First-principles data

According to DFT (PBEsol), the Fe₃Al₂B₂ (110) surface in Cmmm (8.5 Å slab) has an electron work function of 4.75 eV. At the r2SCAN meta-GGA level, Au on the Pd site (Au_{Pd}) (next to 4 Hf and 8 Pd) in ScHfPd₆ in P4/mmm (site fraction 1/24) (remark: doubtful: the average over energy may be far from the value at the Fermi level itself, and can even change the other way) shows a DOS within ~0.4 eV of EF of 0.190 states/eV per atom. At the r²SCAN+rVV10 level, the neutral Al vacancy (V_{Al}) in Ga₅AlN₆ in Pmm2 (48-atom supercell) shows a total spin moment ms of the cell of 3 Bohr magnetons and a max. atomic spin moment ms of 0.561 Bohr magnetons. According to HSEsol, Ag on the Cu site (Ag_{Cu}) in LaNi₄Cu in F4̄3m (site fraction 1/4) has a DOS within ~0.4 eV of EF of 0.567 states/eV per atom. According to PET-OMat-S (machine-learned potential), Pb₂CdSSe₂ in I4mm (remark: without LO-TO splitting) has a highest phonon wavenumber at q = 0 (without LO–TO splitting) of 181 cm⁻¹. According to r²SCAN+D3(BJ)+SOC, Si on the Ge site (Si_{Ge}) in Ba₄GeTeI₂ in P2/m (site fraction 1/4) (remark: doubtful: it includes the strain energy of another functional's geometry) has a substitution energy E_sub of 0.60 eV. At the DFT (PBEsol) level, the ZrNbSi (010) surface in Pnma (7.2 Å slab) shows a γ_surf of 2.56 J m-2. According to r2SCAN meta-GGA, a neutral N interstitial (Nᵢ) in HfZrTi₄N₆ in P3m1 (48-atom supercell) has a maximum host-atom displacement of 0.664 angstrom.